Q: What does PET-OMat-S (machine-learned potential) give for HfScZr3 (Cm) ((001) in-plane biaxial strain of +2.4%, no out-of-plane cell relaxation)?
A: The lowest zone-centre optic mode frequency (negative when imaginary) is 80.84 cm^-1.

Q: What does MACE-MPA-0 (machine-learned potential) give for AlC2MgTi4 (P-6m2)?
A: The lowest zone-centre optic mode frequency (negative when imaginary) is 72.05 cm^-1.

Q: What does rVV10 give for Hf3S2Se3Te (P3m1)?
A: The lowest zone-centre optic mode frequency (negative when imaginary) is 17.60 cm^-1.

Task: estimate the r²SCAN result for CdSeSn4Te4 (R3m) (remark: doubtful: differences from other cells or methods may come from unequal k-meshes, smearings or other settings).
Answer: lowest zone-centre optic mode frequency (negative when imaginary) 25.38 cm^-1

Task: estimate the PBEsol result for Ga2IrSc (Cmcm) (uniaxial [010] strain of +3%).
Answer: lowest zone-centre optic mode frequency (negative when imaginary) 56.89 cm^-1

Task: estimate the PBEsol result for BaO6SW (P3).
Answer: lowest zone-centre optic mode frequency (negative when imaginary) 62.53 cm^-1, orientationally averaged electronic relative permittivity εr,∞ 3.523, n∞ (orientational average) 1.877 and optical birefringence (extraordinary minus ordinary) -0.256

Task: estimate the rVV10 result for AlMgZr2 (P4/mmm).
Answer: lowest zone-centre optic mode frequency (negative when imaginary) 153.2 cm^-1

Q: What does r²SCAN give for NiPd8RuV2 (C2/m) (uniaxial [010] strain of +2.4%)?
A: The lowest zone-centre optic mode frequency (negative when imaginary) is -93.85 cm^-1.